| formula | symmetry | system | theory | remark | result |
|---|---|---|---|---|---|
| Nb$_5$Si$_3$ | I4/mcm | at 12 GPa | PBEsol+DMFT | - | largest local d moment surviving at long times in the paramagnet 0.065 μB; largest instantaneous d-shell moment m$_{inst}$ 1.716 μB; mass enhancement m*/m 1.087 |
| V3Mn5Co3Zn | P3m1 | - | PBEsol+DMFT | - | largest local d moment surviving at long times in the paramagnet 0.622 μB; largest instantaneous d-shell moment m$_{inst}$ 2.096 μB; mass enhancement m*/m 1.526 |
| ordered ScNb$_3$As$_{0.5}$P$_{1.5}$ | Amm2 | - | PBEsol+DMFT | - | largest local d moment surviving at long times in the paramagnet 0.109 μB; largest instantaneous d-shell moment m$_{inst}$ 1.733 μB; mass enhancement m*/m 1.079 |
| MnRuZn$_4$ | Immm | - | PBEsol+DMFT | not the ground state | largest local d moment surviving at long times in the paramagnet 3.380 μB; largest instantaneous d-shell moment m$_{inst}$ 3.528 μB |
| V$_2$Cr$_2$Al$_5$ | Immm | +1% biaxial strain in the (001) plane | PBEsol+DMFT | - | largest local d moment surviving at long times in the paramagnet 1.230 μB; largest instantaneous d-shell moment m$_{inst}$ 2.380 μB; mass enhancement m*/m 1.994 |
| BaTi$_2$AlO$_6$ | Cm | - | PBEsol+DMFT | - | largest local d moment surviving at long times in the paramagnet 0.986 μB; largest instantaneous d-shell moment m$_{inst}$ 1.384 μB |
| CrFe$_5$Al$_4$ | P4/mmm | +1.5% uniaxial strain along [001] | PBEsol+DMFT | - | largest local d moment surviving at long times in the paramagnet 0.593 μB; largest instantaneous d-shell moment m$_{inst}$ 2.007 μB; mass enhancement m*/m 1.655 |
| Ni7Co | R-3m | - | PBEsol+DMFT | - | largest local d moment surviving at long times in the paramagnet 1.520 μB; largest instantaneous d-shell moment m$_{inst}$ 1.820 μB |
| NiTa$_2$Cl$_{12}$ | P$\bar{1}$ | -3.6% uniaxial strain along [100] | PBEsol+DMFT | - | largest local d moment surviving at long times in the paramagnet 1.862 μB; largest instantaneous d-shell moment m$_{inst}$ 1.902 μB |
| Hf$_4$FeCu$_3$ | P4/mmm | - | PBEsol+DMFT | - | largest local d moment surviving at long times in the paramagnet 0.525 μB; largest instantaneous d-shell moment m$_{inst}$ 1.744 μB; mass enhancement m*/m 1.210 |
| ScNb$_2$O$_6$ | P2$_1$ | +1% uniaxial strain along [100] | PBEsol+DMFT | - | largest local d moment surviving at long times in the paramagnet 0.215 μB; largest instantaneous d-shell moment m$_{inst}$ 1.413 μB; mass enhancement m*/m 1.276 |
| Mn5Ga | Cmmm | - | PBEsol+DMFT | - | largest local d moment surviving at long times in the paramagnet 2.770 μB; largest instantaneous d-shell moment m$_{inst}$ 3.118 μB |